Computed values

CHfInNb [P-3m1, no. 164], neutral Nb self-interstitial (Nb_i), supercell size: 32 atoms / rev-vdW-DF2 / mean density of states in a window of roughly ±0.4 eV centred on E_F 0.431 states/eV per atom